DFT results

PBEsol run on natisite-type Li₂TiSiO₅ finished: mean electronic relative permittivity = 3.595
PBEsol run on ordered Hf₀.₅Zr₀.₅(112̄0) slab (space group No. 187), 9.7-Å-thick slab finished: work function = 3.20 eV
GFN1-xTB (tight binding) run on zinc-blende Si₀.₅Ge₀.₅ finished: highest zone-centre vibration of the computed cell = 332.3 cm⁻¹, energy of mixing from Ge and Si in the Fd-3m structure = -50.40 meV/atom
PET-OMAD-S (machine-learned potential) run on ordered Mg₀.₅Hg₀.₅S (space group No. 160), Tl-for-Hg substitution, biaxially strained by +1.5% in the (0001) plane ({111} in cubic notation), substituted fraction 1/7 finished: substitution energy = 0.39 eV